Task: estimate the vdW-DF result for ReTiS2Se2 [P-6m2, No. 187] (-2.25% biaxial strain in the (0001) plane).
Answer: density of states within about 0.2 eV of the Fermi level 0.831 states/eV per atom and spin polarisation near the Fermi level 21.72 %

Task: estimate the DFT (PBEsol) result for WZr4C5 [R-3m, No. 166] (+1.5% uniaxial strain along [0001]).
Answer: density of states within about 0.2 eV of the Fermi level 0.235 states/eV per atom, energy relative to the unstrained cell 3.260 meV/atom and uniaxial stress, positive in tension 5.971 GPa